First-principles data

Q: What does DFT (r2SCAN) give for monoclinic Cs3 In1 Mg1 Sn3 (#11) (spin polarization neglected)?
A: The volume is 46.7 Å³ per atom.

Task: estimate the DFT (r2SCAN) result for Sr2Mo2O5 (I4/mmm).
Answer: volume 13.6 Å³ per atom

Task: estimate the DFT (r2SCAN) result for NaTaN2 (R-3m).
Answer: volume 11.9 Å³ per atom

Q: What does r2SCAN+rVV10 give for monoclinic Ir1 O7 V2 (#15)?
A: The volume is 10.2 Å³ per atom.

Q: What does DFT (r2SCAN) give for orthorhombic Au2 Mo1 O6 Pt1 (#29) (spin polarization neglected)?
A: The volume is 13.1 Å³ per atom.

Q: What does r2SCAN+rVV10 give for orthorhombic Ag1 Ru1 S3 (#29)?
A: The volume is 16.6 Å³ per atom.

Task: estimate the r2SCAN+rVV10 result for trigonal Mo3 N5 Si1 Sn1 (#147).
Answer: volume 13.1 Å³ per atom

Task: estimate the r2SCAN+rVV10 result for monoclinic Au3 P2 Y1 (#12).
Answer: volume 20.4 Å³ per atom

Task: estimate the DFT (r2SCAN) result for monoclinic Hf1 La3 Li1 O9 Ti1 (#7).
Answer: volume 12.9 Å³ per atom

Q: What does DFT (r2SCAN) give for monoclinic Hf3 N5 Y1 (#12)?
A: The volume is 12.6 Å³ per atom.

Q: What does r2SCAN+U give for monoclinic Fe1 O6 Ru1 Tc1 (#5)?
A: The volume is 10.4 Å³ per atom.

Q: What does r2SCAN+U+rVV10 give for monoclinic F8 Mo1 V1 (#12)?
A: The volume is 15.3 Å³ per atom.